Calculated properties

- Cu2O(100) with a bridging OH density of 5.6 nm⁻², as a model of the native oxide on Cu, reaction AlMe3 → AlMe2* + Me* (AlMe3 = trimethylaluminium), 1.43 nm² cell, gas at 10 Pa: transition-state theory on HSE06-D3(BJ)//r²SCAN+rVV10 (remark: r2SCAN+rVV10 missed its lab check on sticking probabilities; the product can fall back, so it assumes a further step that takes 1 s; the saddle covers only part of the step; with estimated vibrations) log10 of the net rate per site in s⁻¹ at 150 °C, ignoring competing reactions -11.5, log10 of the net rate per site in s⁻¹ at 250 °C, ignoring competing reactions -9.6, log10 of the net rate per site in s⁻¹ at 350 °C, ignoring competing reactions -10.1, log10 of the net rate per site in s⁻¹ at 450 °C, ignoring competing reactions -10.6